Calculated properties

CdHg4S2Se3 (R3m, rhombohedral) / r2SCAN50 / volume per atom 27 A^3/atom